Task: estimate the r²SCAN molecular dynamics result for the recoil ejection of O from the surface of clean TiN(100) surface after addition of 11.2 O/nm² (kick along the outward normal to the O atom, which has 2 O-Ti bonds to the surface and is outermost, 0.71 nm² cell at 0 K, one trajectory after a recoil of 10.04 eV).
Answer: pull-back force on O at 67.96 fs 0.22 eV/Å